Simulation summary

Compound	Space group	System	Theory	Remark	Result	measured
CdCN2	R-3m	-	GW (G0W0 from r2SCAN)	-	computed maximum bandgap in the neighbourhood of the Fermi energy 3.805 eV; computed E_LUMO − E_HOMO 3.805 eV	-
LiGaAs2O7	C2	-	DD-r2SCANH	-	computed maximum bandgap in the neighbourhood of the Fermi energy 6.806 eV; computed E_LUMO − E_HOMO 6.806 eV	-
NaSrCuF6	P312	neutral F vacancy, supercell of 27 atoms	DD-r2SCANH	doubtful	computed maximum bandgap in the neighbourhood of the Fermi energy 6.053 eV	-
wurtzite BeO	-	P on the O site, sublattice concentration 1/36	HSE	-	computed maximum bandgap in the neighbourhood of the Fermi energy 5.265 eV; computed E_LUMO − E_HOMO 0.000 eV; net μ_spin per cell 1 Bohr magnetons; largest single-site spin moment (m_max) 0.346 Bohr magnetons	undoped BeO (P63mc): band gap = 10.6 eV
Cd6ZnS2Se5	R3m	-	PBE0	-	computed maximum bandgap in the neighbourhood of the Fermi energy 2.242 eV; computed E_LUMO − E_HOMO 2.242 eV	-
PbCd2ZnSe4	Cm	Li on the Zn site, sublattice concentration 1/4	HISS	doubtful: the k-mesh, or the interpolation on it, may be too coarse	computed maximum bandgap in the neighbourhood of the Fermi energy 0.973 eV	-
RbMnO2	P-1	neutral Rb vacancy (7-fold site), supercell of 24 atoms	PBEsol+U	not the ground state; doubtful	computed maximum bandgap in the neighbourhood of the Fermi energy 1.016 eV	-
ordered Mg0.5Cd0.25Zn0.25Te	Cm	-	HSE06@PBE	-	computed maximum bandgap in the neighbourhood of the Fermi energy 2.121 eV; computed E_LUMO − E_HOMO 2.121 eV	-
ordered Cd0.75Zn0.25S	R3m	In on the Zn site, sublattice concentration 1/4	HSE	-	computed maximum bandgap in the neighbourhood of the Fermi energy 1.633 eV; computed E_LUMO − E_HOMO 0.000 eV	-
spinel ZnGa2O4	-	Nb on the Zn site, sublattice concentration 1/4	HSE	doubtful: the moment doesn't fit the electron count, so bands are partly filled on this k-mesh	computed maximum bandgap in the neighbourhood of the Fermi energy 3.349 eV; computed E_LUMO − E_HOMO 0.000 eV; net μ_spin per cell 2.25 Bohr magnetons; largest single-site spin moment (m_max) 1.629 Bohr magnetons	-
Cs2InF5	P4/mmm	-	B3LYP	-	computed maximum bandgap in the neighbourhood of the Fermi energy 7.184 eV; computed E_LUMO − E_HOMO 7.184 eV	-
Cd7ZnSeTe7	Cm	Sb substituting for Te (site 3 of 7), 1 in 21	r²SCAN	doubtful: the moment doesn't fit the electron count, so bands are partly filled on this k-mesh	computed maximum bandgap in the neighbourhood of the Fermi energy 0.495 eV; computed E_LUMO − E_HOMO 0.000 eV	-
Na4AgCuP2	C2/m	Zn on the Cu site, sublattice concentration 1/4	HSE	-	computed maximum bandgap in the neighbourhood of the Fermi energy 0.997 eV; computed E_LUMO − E_HOMO 0.000 eV	-
AgCu2PSe4	I-42m	-	CAM-B3LYP	-	computed maximum bandgap in the neighbourhood of the Fermi energy 3.827 eV; computed E_LUMO − E_HOMO 3.827 eV	-
LaAuS2	Pc	-	DD-r2SCANH	-	computed maximum bandgap in the neighbourhood of the Fermi energy 3.063 eV; computed E_LUMO − E_HOMO 3.063 eV	-
AlSb	F-43m	Au substituting for Al, 1 in 27	GGA-PBEsol	doubtful: the moment doesn't fit the electron count, so bands are partly filled on this k-mesh	computed maximum bandgap in the neighbourhood of the Fermi energy 0.808 eV; computed E_LUMO − E_HOMO 0.000 eV	undoped AlSb (zincblende, F-43m): band gap = 1.58 eV (300 K)
ordered Sn0.1Si0.9	I-4	neutral Si self-interstitial, supercell of 30 atoms	MS1	doubtful: the moment doesn't fit the electron count, so bands are partly filled on this k-mesh	computed maximum bandgap in the neighbourhood of the Fermi energy 0.923 eV; computed E_LUMO − E_HOMO 0.000 eV	-
alpha-Ga2O3	R-3c	Sc on the Ga site, sublattice concentration 1/16	N12	-	computed maximum bandgap in the neighbourhood of the Fermi energy 3.177 eV; computed E_LUMO − E_HOMO 3.177 eV	undoped Ga2O3 (α, corundum, R-3c): band gap = 5.1 eV
Rb2CrH5	P4/mmm	neutral Cr vacancy, 32-atom cell	HSE	not the ground state	computed maximum bandgap in the neighbourhood of the Fermi energy 1.905 eV; computed E_LUMO − E_HOMO 0.946 eV; net μ_spin per cell 10 Bohr magnetons; largest single-site spin moment (m_max) 2.938 Bohr magnetons	-
In2Si2O7	C2/m	Ga substituting for Si, 1 in 8	DD-RSH-CAM	doubtful	computed maximum bandgap in the neighbourhood of the Fermi energy 3.764 eV	-
ordered AgTe0.5SSe0.5	Cmc21	As on the Se site, sublattice concentration 1/4	mTASK	-	computed maximum bandgap in the neighbourhood of the Fermi energy 1.129 eV; computed E_LUMO − E_HOMO 0.000 eV	-
LiYW2O8	P2/c	neutral Li vacancy, supercell of 48 atoms	PBE0	-	computed maximum bandgap in the neighbourhood of the Fermi energy 4.149 eV; net μ_spin per cell 1 Bohr magnetons; largest single-site spin moment (m_max) 0.264 Bohr magnetons	-
Cd3Zn2S2Te3	Imm2	-	HISS	-	computed maximum bandgap in the neighbourhood of the Fermi energy 1.916 eV; computed E_LUMO − E_HOMO 1.916 eV	-
LiNbO3-type LiTaO3	-	-	PBEsol+U	-	computed maximum bandgap in the neighbourhood of the Fermi energy 3.732 eV; computed E_LUMO − E_HOMO 3.732 eV	band gap = 4.7 eV